| compound | functional | remark | result |
|---|---|---|---|
| melt-quenched amorphous Ga21Te79 | r2SCAN+rVV10 | a learned potential made the glass; this method failed its lab check; its conductivities tend to be low | Allen-Feldman thermal conductivity (600 K) 0.125 W/(m K) |
| amorphous Hf68Ba19Al13 oxynitride with 31% N | r2SCAN+rVV10 | a learned potential made the glass; this method failed its lab check; its conductivities tend to be low | Allen-Feldman thermal conductivity (100 K) 0.334 W/(m K); Allen-Feldman thermal conductivity (150 K) 0.438 W/(m K); Allen-Feldman thermal conductivity (200 K) 0.519 W/(m K); Allen-Feldman thermal conductivity (250 K) 0.578 W/(m K); Allen-Feldman thermal conductivity (400 K) 0.677 W/(m K); Allen-Feldman thermal conductivity (500 K) 0.709 W/(m K) |
| melt-quenched amorphous Sb26Se52S22 | r2SCAN+rVV10 | a learned potential made the glass; this method failed its lab check; its conductivities tend to be low | Allen-Feldman thermal conductivity (600 K) 0.146 W/(m K) |
| melt-quenched amorphous 54La2O3-46Al2O3 (mol%) | r2SCAN+rVV10 | a learned potential made the glass; this method failed its lab check; its conductivities tend to be low | Allen-Feldman thermal conductivity (600 K) 0.868 W/(m K) |
| melt-quenched amorphous B69N31 (density 2.935 g/cm³) | r2SCAN+rVV10 | a learned potential made the glass; this method failed its lab check; its conductivities tend to be low | Allen-Feldman thermal conductivity (100 K) 0.483 W/(m K); Allen-Feldman thermal conductivity (150 K) 0.938 W/(m K); Allen-Feldman thermal conductivity (200 K) 1.40 W/(m K); Allen-Feldman thermal conductivity (250 K) 1.80 W/(m K); Allen-Feldman thermal conductivity (400 K) 2.61 W/(m K); Allen-Feldman thermal conductivity (500 K) 2.91 W/(m K) |
| melt-quenched amorphous 36.7Al2O3-56.1SiO2-7.2K2O (mol%) | r2SCAN+rVV10 | a learned potential made the glass; this method failed its lab check; its conductivities tend to be low | Allen-Feldman thermal conductivity (600 K) 1.10 W/(m K) |
| melt-quenched amorphous Hf0.5La0.39Al0.11O1.43N0.214 | r2SCAN+rVV10 | a learned potential made the glass; this method failed its lab check; its conductivities tend to be low | Allen-Feldman thermal conductivity (100 K) 0.398 W/(m K); Allen-Feldman thermal conductivity (150 K) 0.535 W/(m K); Allen-Feldman thermal conductivity (200 K) 0.634 W/(m K); Allen-Feldman thermal conductivity (250 K) 0.704 W/(m K); Allen-Feldman thermal conductivity (400 K) 0.813 W/(m K); Allen-Feldman thermal conductivity (500 K) 0.846 W/(m K) |
| amorphous Al43Y38Hf19 oxide | r2SCAN+rVV10 | a learned potential made the glass; this method failed its lab check; its conductivities tend to be low | Allen-Feldman thermal conductivity (100 K) 0.421 W/(m K); Allen-Feldman thermal conductivity (150 K) 0.599 W/(m K); Allen-Feldman thermal conductivity (200 K) 0.731 W/(m K); Allen-Feldman thermal conductivity (250 K) 0.826 W/(m K); Allen-Feldman thermal conductivity (400 K) 0.982 W/(m K); Allen-Feldman thermal conductivity (500 K) 1.03 W/(m K) |
| melt-quenched amorphous As30Te26S24Se20 | r2SCAN+rVV10 | a learned potential made the glass; this method failed its lab check; its conductivities tend to be low | Allen-Feldman thermal conductivity (100 K) 0.129 W/(m K); Allen-Feldman thermal conductivity (150 K) 0.135 W/(m K); Allen-Feldman thermal conductivity (200 K) 0.138 W/(m K); Allen-Feldman thermal conductivity (250 K) 0.139 W/(m K); Allen-Feldman thermal conductivity (400 K) 0.141 W/(m K); Allen-Feldman thermal conductivity (500 K) 0.142 W/(m K) |
| melt-quenched amorphous 81La2O3-19Al2O3 (mol%) | r2SCAN+rVV10 | a learned potential made the glass; this method failed its lab check; its conductivities tend to be low | Allen-Feldman thermal conductivity (100 K) 0.422 W/(m K); Allen-Feldman thermal conductivity (150 K) 0.554 W/(m K); Allen-Feldman thermal conductivity (200 K) 0.637 W/(m K); Allen-Feldman thermal conductivity (250 K) 0.691 W/(m K); Allen-Feldman thermal conductivity (400 K) 0.766 W/(m K); Allen-Feldman thermal conductivity (500 K) 0.788 W/(m K) |
| melt-quenched amorphous As24Sb7Se69 | r2SCAN+rVV10 | a learned potential made the glass; this method failed its lab check; its conductivities tend to be low | Allen-Feldman thermal conductivity (600 K) 0.143 W/(m K) |
| melt-quenched amorphous As31Se69 | r2SCAN+rVV10 | a learned potential made the glass; this method failed its lab check; its conductivities tend to be low | Allen-Feldman thermal conductivity (600 K) 0.150 W/(m K) |
| melt-quenched amorphous 54ZnO-30GeO2-16WO3 (mol%) | r2SCAN+rVV10 | a learned potential made the glass; this method failed its lab check; its conductivities tend to be low | Allen-Feldman thermal conductivity (100 K) 0.372 W/(m K); Allen-Feldman thermal conductivity (150 K) 0.471 W/(m K); Allen-Feldman thermal conductivity (200 K) 0.534 W/(m K); Allen-Feldman thermal conductivity (250 K) 0.577 W/(m K); Allen-Feldman thermal conductivity (400 K) 0.647 W/(m K); Allen-Feldman thermal conductivity (500 K) 0.670 W/(m K) |
| melt-quenched amorphous 45.2HfO2-19.9Al2O3-17.1La2O3-17.8ZrO2 (mol%) | r2SCAN+rVV10 | a learned potential made the glass; this method failed its lab check; its conductivities tend to be low | Allen-Feldman thermal conductivity (100 K) 0.378 W/(m K); Allen-Feldman thermal conductivity (150 K) 0.526 W/(m K); Allen-Feldman thermal conductivity (200 K) 0.638 W/(m K); Allen-Feldman thermal conductivity (250 K) 0.719 W/(m K); Allen-Feldman thermal conductivity (400 K) 0.851 W/(m K); Allen-Feldman thermal conductivity (500 K) 0.893 W/(m K) |
| amorphous Hf62Si38 oxynitride with 41% N | r2SCAN+rVV10 | a learned potential made the glass; this method failed its lab check; its conductivities tend to be low | Allen-Feldman thermal conductivity (600 K) 0.861 W/(m K) |
| melt-quenched amorphous Si58N42 (density 2.717 g/cm³) | r2SCAN+rVV10 | a learned potential made the glass; this method failed its lab check; its conductivities tend to be low | Allen-Feldman thermal conductivity (100 K) 0.459 W/(m K); Allen-Feldman thermal conductivity (150 K) 0.693 W/(m K); Allen-Feldman thermal conductivity (200 K) 0.853 W/(m K); Allen-Feldman thermal conductivity (250 K) 0.962 W/(m K); Allen-Feldman thermal conductivity (400 K) 1.13 W/(m K); Allen-Feldman thermal conductivity (500 K) 1.18 W/(m K) |
| melt-quenched amorphous 64.8HfO2-13.6Al2O3-21.6MgO (mol%) | r2SCAN+rVV10 | a learned potential made the glass; this method failed its lab check; its conductivities tend to be low | Allen-Feldman thermal conductivity (100 K) 0.380 W/(m K); Allen-Feldman thermal conductivity (150 K) 0.552 W/(m K); Allen-Feldman thermal conductivity (200 K) 0.687 W/(m K); Allen-Feldman thermal conductivity (250 K) 0.788 W/(m K); Allen-Feldman thermal conductivity (400 K) 0.954 W/(m K); Allen-Feldman thermal conductivity (500 K) 1.01 W/(m K) |
| amorphous Sn57Ga23Ge20 oxide | r2SCAN+rVV10 | a learned potential made the glass; this method failed its lab check; its conductivities tend to be low | Allen-Feldman thermal conductivity (100 K) 0.412 W/(m K); Allen-Feldman thermal conductivity (150 K) 0.552 W/(m K); Allen-Feldman thermal conductivity (200 K) 0.648 W/(m K); Allen-Feldman thermal conductivity (250 K) 0.716 W/(m K); Allen-Feldman thermal conductivity (400 K) 0.825 W/(m K); Allen-Feldman thermal conductivity (500 K) 0.859 W/(m K) |
| amorphous As30Ge20Sb20Te30 | r2SCAN+rVV10 | a learned potential made the glass; this method failed its lab check; its conductivities tend to be low | Allen-Feldman thermal conductivity (100 K) 0.136 W/(m K); Allen-Feldman thermal conductivity (150 K) 0.142 W/(m K); Allen-Feldman thermal conductivity (200 K) 0.144 W/(m K); Allen-Feldman thermal conductivity (250 K) 0.146 W/(m K); Allen-Feldman thermal conductivity (400 K) 0.147 W/(m K); Allen-Feldman thermal conductivity (500 K) 0.147 W/(m K) |
| melt-quenched amorphous Ge32As13Se55 | r2SCAN+rVV10 | a learned potential made the glass; this method failed its lab check; its conductivities tend to be low | Allen-Feldman thermal conductivity (100 K) 0.143 W/(m K); Allen-Feldman thermal conductivity (150 K) 0.154 W/(m K); Allen-Feldman thermal conductivity (200 K) 0.158 W/(m K); Allen-Feldman thermal conductivity (250 K) 0.160 W/(m K); Allen-Feldman thermal conductivity (400 K) 0.163 W/(m K); Allen-Feldman thermal conductivity (500 K) 0.164 W/(m K) |
| amorphous Si36Al32Ti25P7 oxide | r2SCAN+rVV10 | a learned potential made the glass; this method failed its lab check; its conductivities tend to be low | Allen-Feldman thermal conductivity (100 K) 0.479 W/(m K); Allen-Feldman thermal conductivity (150 K) 0.669 W/(m K); Allen-Feldman thermal conductivity (200 K) 0.803 W/(m K); Allen-Feldman thermal conductivity (250 K) 0.900 W/(m K); Allen-Feldman thermal conductivity (400 K) 1.07 W/(m K); Allen-Feldman thermal conductivity (500 K) 1.13 W/(m K) |
| melt-quenched amorphous 65.8TiO2-20.8Ta2O5-13.4Al2O3 (mol%) | r2SCAN+rVV10 | a learned potential made the glass; this method failed its lab check; its conductivities tend to be low | Allen-Feldman thermal conductivity (600 K) 1.12 W/(m K) |
| amorphous Sb40S50Te10 | r2SCAN+rVV10 | a learned potential made the glass; this method failed its lab check; its conductivities tend to be low | Allen-Feldman thermal conductivity (600 K) 0.205 W/(m K) |
| melt-quenched amorphous Ge20Te52S28 | r2SCAN+rVV10 | a learned potential made the glass; this method failed its lab check; its conductivities tend to be low | Allen-Feldman thermal conductivity (600 K) 0.131 W/(m K) |
| melt-quenched amorphous 51.5Bi2O3-48.5PbO (mol%) | r2SCAN+rVV10 | a learned potential made the glass; the cells have voids; this method failed its lab check; its conductivities tend to be low | Allen-Feldman thermal conductivity (600 K) 0.414 W/(m K) |
| melt-quenched amorphous 59SiO2-31.7MgO-6La2O3-3.3K2O (mol%) | r2SCAN+rVV10 | a learned potential made the glass; this method failed its lab check; its conductivities tend to be low | Allen-Feldman thermal conductivity (100 K) 0.401 W/(m K); Allen-Feldman thermal conductivity (150 K) 0.555 W/(m K); Allen-Feldman thermal conductivity (200 K) 0.661 W/(m K); Allen-Feldman thermal conductivity (250 K) 0.736 W/(m K); Allen-Feldman thermal conductivity (400 K) 0.863 W/(m K); Allen-Feldman thermal conductivity (500 K) 0.907 W/(m K) |
| melt-quenched amorphous C49N28Si23 (density 2.348 g/cm³) | r2SCAN+rVV10 | a learned potential made the glass; the alloy has partly unmixed; this method failed its lab check; its conductivities tend to be low | Allen-Feldman thermal conductivity (100 K) 0.420 W/(m K); Allen-Feldman thermal conductivity (150 K) 0.683 W/(m K); Allen-Feldman thermal conductivity (200 K) 0.896 W/(m K); Allen-Feldman thermal conductivity (250 K) 1.06 W/(m K); Allen-Feldman thermal conductivity (400 K) 1.36 W/(m K); Allen-Feldman thermal conductivity (500 K) 1.47 W/(m K) |
| melt-quenched amorphous 53SnO2-47ZnO (mol%) | r2SCAN+rVV10 | a learned potential made the glass; this method failed its lab check; its conductivities tend to be low | Allen-Feldman thermal conductivity (600 K) 0.904 W/(m K) |
| melt-quenched amorphous B69N10H21 (density 1.824 g/cm³) | r2SCAN+rVV10 | a learned potential made the glass; the alloy has partly unmixed; this method failed its lab check; its conductivities tend to be low | Allen-Feldman thermal conductivity (100 K) 0.325 W/(m K); Allen-Feldman thermal conductivity (150 K) 0.516 W/(m K); Allen-Feldman thermal conductivity (200 K) 0.683 W/(m K); Allen-Feldman thermal conductivity (250 K) 0.821 W/(m K); Allen-Feldman thermal conductivity (400 K) 1.08 W/(m K); Allen-Feldman thermal conductivity (500 K) 1.18 W/(m K) |
| amorphous Zr35La13Te52 oxide | r2SCAN+rVV10 | a learned potential made the glass; this method failed its lab check; its conductivities tend to be low | Allen-Feldman thermal conductivity (600 K) 0.682 W/(m K) |
| amorphous As7Se60S33 | r2SCAN+rVV10 | a learned potential made the glass; this method failed its lab check; its conductivities tend to be low | Allen-Feldman thermal conductivity (600 K) 0.122 W/(m K) |
| melt-quenched amorphous Si25As5Se70 | r2SCAN+rVV10 | a learned potential made the glass; this method failed its lab check; its conductivities tend to be low | Allen-Feldman thermal conductivity (600 K) 0.148 W/(m K) |